Task: estimate the revTPSS result for ZrTi3C2S2 [#156].
Answer: ΔE_f -1.4 eV atom⁻¹

Task: estimate the DFT-r2SCAN result for Ga5P2As2Sb [#160].
Answer: ΔE_f -0.4 eV atom⁻¹

Task: estimate the DFT-HSE06 result for magnesium hafnium oxide (MgHfO3) [#63].
Answer: ΔE_f -3.1 eV atom⁻¹

Task: estimate the PET-OMat-S (machine-learned potential) result for Ti3MoNi2 [P4/mmm].
Answer: ΔE_f -0.3 eV atom⁻¹

Task: estimate the DFT-PBEsol result for PdP2S6 [#53].
Answer: ΔE_f -0.2 eV atom⁻¹

Q: What does r2SCAN+rVV10 give for MnPdNi10 intermetallic [#12]?
A: The ΔE_f is 0.0 eV atom⁻¹.

Task: estimate the r2SCAN-L result for RbLi2F3 [I4/mmm].
Answer: ΔE_f -3.0 eV atom⁻¹

Task: estimate the mBEEF result for cadmium tungsten sulfide (CdWS4) [#88].
Answer: ΔE_f -0.5 eV atom⁻¹